Simulation summary

- Si(100)-(2×1), with one H on each dimer atom, band of the Si-N stretch of N bonded to two C and Si (mixed with the motion of the slab's own bonds; one mode per cell) at the reacting site after the step Si-H* + Hf(NEtMe)4 → Si-NEtMe* + HfH(NEtMe)3, 1.2 nm² cell: r²SCAN+rVV10 (remark: not checked against measurements; this method's intensities are noisy on Si and Ge, and weak ones by twofold or more; the product may have lower forms) out-of-plane IR intensity per cell 5.9 km/mol
- amorphous SiO₂ surface carrying 4.1 × 10¹⁴ OH/cm², band of the antisymmetric C-H stretch of CH3 bonded to C (2 modes per cell) at the reacting site after the step O-H* + Si(nPr)Cl3 → O-Si(nPr)Cl2* + HCl, computational cell 1.5 nm² in area: rev-vdW-DF2 (remark: not checked against measurements; one small patch, and a learned potential made the glass; the product may have lower forms) out-of-plane IR intensity per cell 18 km/mol
- NH₂/NH-terminated β-Si₃N₄(0001) (6.0 NH₂ nm⁻², 6.0 NH nm⁻²), band of the antisymmetric Si-N stretch of N bonded to Hf and two Si (one mode per cell) at the reacting site after the step N-HfCl3* + NH3 → N-HfCl2(NH2)* + HCl (earlier: HfCl4 binds at N-H and loses Cl as HCl), computational cell 1.5 nm² in area: r²SCAN+rVV10 (remark: not checked against measurements; the product may have lower forms) out-of-plane IR intensity per cell 47 km/mol